Crystal, Symmetry, System, Functional, Remark, Result
rhombohedral BiSnSbTe4, "R3m, rhombohedral", "nanosheet, 1 layer thick", LDA, -, theoretical band gap 0.74 eV
orthorhombic ordered Ta0.5Nb0.5As0.5P0.5, "Imm2, orthorhombic", -, LDA, doubtful: it includes the strain energy of another functional's geometry, formation energy -0.86 eV/atom
B1 HfC(001), -, 13.9 Å thick film, PBEsol, -, mean distance to the nearest neighbour 2.261 Å; distance between the film's outermost nuclei 11.55 Å; shortest distance between two atoms 2.206 Å
Ga3AlP3As, Cm, "(010) surface, 7.9 Å film", LDA, -, ionization energy 5.57 eV
monoclinic ordered Ta0.5Nb0.5C(100), "C2/m, monoclinic", 15.7 Å thick film, PBEsol, -, surface energy 3.53 J/m2
monoclinic Al2In4Se3S3, "Cm, monoclinic", -, PET-OMat-S+D3(BJ) (machine-learned potential), -, volume 23.7 Å³/atom
HfSSe, P3m1, -, HSE06@PBE, -, theoretical band gap 1.35 eV
rhombohedral ordered ZnS0.6Se0.4(11-20), "R3m, rhombohedral", 7.7 Å thick film, LDA, doubtful: it includes the strain energy of another functional's geometry, surface energy 0.64 J/m2
orthorhombic ZrGeO4(100), "Cmmm, orthorhombic", 13.1 Å thick film, SCAN, doubtful: it includes the strain energy of another functional's geometry, surface energy 1.05 J/m2
SnNa3, -, "slab cut parallel to the (100) plane, with a thickness of about 10 Å", PW91, -, work function 2.95 eV
SnGe3, P-3m1, "(10-10) surface, 10.8 Å film, hydrogen-capped", r2SCAN, -, distance between the film's outermost nuclei other than H 9.743 Å; shortest distance between two atoms other than H 2.436 Å
PbCdSnTe3, P3m1, "neutral Sn-on-Te antisite (next to 3 Pb and 3 Sn), 24-atom cell, from the pure elements", PET-OMat-S (machine-learned potential), -, formation energy 1.59 eV
rhombohedral MoZrLi2O6(11-20), "R-3, rhombohedral", 5.1 Å thick film, HSE06@PBE, -, ionization energy 8.15 eV
trigonal ordered Sn0.25Si0.25Ge0.5(11-20), "P3m1, trigonal", 8.2 Å thick hydrogen-passivated film, LDA, -, ionization energy 4.54 eV
hexagonal MnK6Se4, "P63mc, hexagonal", -, PBE, -, largest spin moment on one atom 4.757 μB
orthorhombic TiOBr, "Pmmn, orthorhombic", "nanosheet, 2L", r2SCAN+rVV10, -, density of states within about 0.2 eV of the Fermi level 0.554 states/eV per atom